1. Zn4SeS3 [Cm]: DFT (PBEsol) D_calc 4.528 g/cm^3, nearest-neighbor distance averaged over all atoms 2.335 Å, cell parameter a 14.23 Å, lattice parameter b 3.835 Å, c lattice constant 6.637 Å, cell angle beta (conventional cell) 117.8 deg
2. Mn4CoCu3Zn8 [Fmmm]: DFT (PBEsol) D_calc 8.225 g/cm^3, nearest-neighbor distance averaged over all atoms 2.570 Å, cell parameter a 7.115 Å, lattice parameter b 10.60 Å, c lattice constant 10.63 Å, mean Co–neighbor distance (12 nearest neighbors) 2.588 Å
3. NaTlCl4 [I41/a]: DFT (PBEsol) D_calc 3.908 g/cm^3, nearest-neighbor distance averaged over all atoms 2.530 Å, cell parameter a 6.546 Å, c lattice constant 14.64 Å, mean Na–neighbor distance (8 nearest neighbors) 2.986 Å
4. Ag4Zn4Al3GaTe12 [P1]: hybrid DFT (HSE06) D_calc 5.428 g/cm^3, nearest-neighbor distance averaged over all atoms 2.644 Å, cell parameter a 7.683 Å, lattice parameter b 9.806 Å, c lattice constant 9.805 Å, mean Ga–neighbor distance (4 nearest neighbors) 2.654 Å
5. Hf2Pt4Se8Te3S [P1]: rev-vdW-DF2 D_calc 8.480 g/cm^3, nearest-neighbor distance averaged over all atoms 2.552 Å, cell parameter a 7.085 Å, lattice parameter b 7.087 Å, c lattice constant 9.637 Å, mean Te–neighbor distance (3 nearest neighbors) 2.788 Å
6. Ag2BiO4 [I41/a]: DFT (PBEsol) D_calc 8.830 g/cm^3, nearest-neighbor distance averaged over all atoms 2.110 Å, cell parameter a 5.993 Å, c lattice constant 10.24 Å, mean Ag–neighbor distance (4 nearest neighbors) 2.061 Å
7. Ti2MoWGe4Si4 [C222]: DFT (r2SCAN) D_calc 7.390 g/cm^3, nearest-neighbor distance averaged over all atoms 2.542 Å, cell parameter a 8.525 Å, lattice parameter b 8.643 Å, c lattice constant 4.747 Å, mean W–neighbor distance (10 nearest neighbors) 2.715 Å
8. CrWCo10 [Cm]: DFT (r2SCAN) (remark: doubtful) D_calc 10.19 g/cm^3, nearest-neighbor distance averaged over all atoms 2.443 Å, cell parameter a 5.001 Å, lattice parameter b 8.170 Å, c lattice constant 6.704 Å, cell angle beta (conventional cell) 101.0 deg
9. InAl5SbAs5 [Pm]: DFT (r2SCAN) D_calc 4.169 g/cm^3, nearest-neighbor distance averaged over all atoms 2.491 Å, cell parameter a 7.138 Å, lattice parameter b 4.123 Å, c lattice constant 10.10 Å, cell angle beta (conventional cell) 90.08 deg
10. MoB [Pnma]: DFT (r2SCAN) D_calc 8.574 g/cm^3, nearest-neighbor distance averaged over all atoms 2.065 Å, cell parameter a 5.943 Å, lattice parameter b 3.072 Å, c lattice constant 4.530 Å, mean Mo–neighbor distance (7 nearest neighbors) 2.359 Å [measured: MoB (α, I41/amd): density = 8.8 g/cm³]
11. Ba4InGa3Bi4 [P3m1]: DFT (r2SCAN) D_calc 6.756 g/cm^3, nearest-neighbor distance averaged over all atoms 3.078 Å, cell parameter a 9.509 Å, c lattice constant 5.365 Å, mean Ga–neighbor distance (6 nearest neighbors) 3.132 Å, mean In–neighbor distance (6 nearest neighbors) 3.238 Å
12. RbLiSnBr6 [P312]: hybrid DFT (HSE06) D_calc 3.498 g/cm^3, nearest-neighbor distance averaged over all atoms 2.732 Å, cell parameter a 6.987 Å, c lattice constant 7.753 Å, mean Br–neighbor distance (2 nearest neighbors) 2.684 Å